According to DFT (r2SCAN), the (321) surface of Na2Sn2S3 [I213] has a specific surface energy of 0.31 J/m2.
At the DFT (r2SCAN) level, hexagonal LaAuO2 [P63/mmc, #194] shows a formation energy per atom of -2.37 eV/atom.
At the DFT (r2SCAN) level, CuTiON [R3m] shows a modulus of elasticity in shear of 60 GPa and a Young's modulus of 162 GPa.
According to r²SCAN+rVV10, tetragonal MgGeAs2 [I-42d, #122] has a modulus of elasticity in shear of 29 GPa and a Young's modulus of 75 GPa.
According to DFT (r2SCAN), rhombohedral Ti3B4N [R-3m, #166] (spin-orbit: if heavy) has a phonon-limited resistivity along the most conductive direction at 300 K of 17.79 micro-ohm cm, an electrical resistivity anisotropy ratio (max/min) of 1.37, a phonon contribution to the resistivity at 77 K from Ziman's formula with the r2SCAN functional and any spin-orbit coupling (SOC) correction of 1.06 micro-ohm cm, a r2SCAN phonon-limited temperature coefficient of resistivity α at 300 K with any correction for spin-orbit coupling of 0.483 % per K, a Drude momentum relaxation time of electrons at 300 K in r2SCAN, with any spin-orbit coupling correction included of 10.1 fs and a r2SCAN plasma energy including any spin-orbit correction of 4.73 eV.
At the r²SCAN+U level, orthorhombic BiMnTiO5 [Pbam, #55] shows a calculated density of 6.69 g/cm^3 and a formation energy with respect to competing phases of -3 meV atom⁻¹.
According to r²SCAN+rVV10, NaSb [P21/c] has a total magnetic moment per atom of 0.00 μ_B/atom.
At the hybrid DFT (HSE06) level, rhombohedral CdSn2I6 [R-3, #148] shows a theoretical energy gap of 2.68 eV.
According to DFT (r2SCAN), orthorhombic HfTiO [Cmmm, #65] has a V/N of 13.8 Å^3/atom.
At the DFT (r2SCAN) level, a (121)-oriented surface of tetragonal CuCo2O4 [I41/amd, #141] (remark: may be polar) shows a specific surface energy of 1.65 J/m2.
At the r²SCAN+rVV10 level, orthorhombic Li5MgPd3GeSb2 [Imm2, #44] shows a V/N of 15.4 Å^3/atom.
According to r²SCAN+U+rVV10, TlPbMn2SeBr5 [Amm2] has a total magnetic moment per atom of 0.00 μ_B/atom.